AgInSe2O8 (C2/m), F substituting for O (site 2 of 3), 1 in 32; RS-DDH; calculated electronic gap between occupied and empty levels 2.866 eV; net magnetic moment of the simulation cell (spin only) 1 μB; largest atomic spin magnetic moment 0.476 μB
monoclinic WO3 (P21/c), Ga substituting for W (site 1 of 2), 1 in 8; hybrid DFT (HSE06); calculated electronic gap between occupied and empty levels 1.453 eV; net magnetic moment of the simulation cell (spin only) 3 μB; largest atomic spin magnetic moment 0.806 μB
rubidium cobalt selenide (Rb2CoSe2) (Ibam, no. 72), iron substituting for cobalt (Fe_Co), 1/6 substitution; DFT (r2SCAN) (remark: not the ground state); calculated electronic gap between occupied and empty levels 0.349 eV
cesium lithium thallium chloride (Cs2LiTlCl6) (Fm-3m, no. 225); RS-DDH; calculated electronic gap between occupied and empty levels 3.870 eV
PbSnSSe (Cm), neutral Se vacancy (site 2 of 2), 36-atom cell; DFT-PBEsol; calculated electronic gap between occupied and empty levels 0.000 eV
Hf4 S5 Se3 (P3m1, no. 156), neutral sulfur vacancy (V_S) (site 1 of 5), 36-atom host supercell; TASK; calculated electronic gap between occupied and empty levels 0.000 eV
Ag2 Ba1 S1 Si1 Te3 (P1, no. 1), bismuth substituting for tellurium (Bi_Te) (site 3 of 3), 16.7% Bi substitution; DFT (r2SCAN); calculated electronic gap between occupied and empty levels 0.000 eV
FrZnAs (P63/mmc), In substituting for Zn, 1 in 8; BLYP; calculated electronic gap between occupied and empty levels 0.000 eV
titanium tin sulfide (TiSn2S6), vanadium substituting for tin in a sheet, 12.5% V substitution; N12-SX; calculated electronic gap between occupied and empty levels 1.316 eV; net magnetic moment of the simulation cell (spin only) 1 μB; largest atomic spin magnetic moment 0.934 μB
Cd4Zn4Se7Te (Pm), neutral Te-on-Cd antisite (site 2 of 4), 32-atom cell; DFT-PBEsol; calculated electronic gap between occupied and empty levels 0.000 eV
W2SSeTe2 (P3m1), Sb substituting for Te (site 1 of 2), 12.5% Sb; HSE06+D3(BJ); calculated electronic gap between occupied and empty levels 0.000 eV
metacinnabar (mercury sulfide), oxygen substituting for sulfur (O_S), 6.25% O substitution; r2SCANh; calculated electronic gap between occupied and empty levels 0.181 eV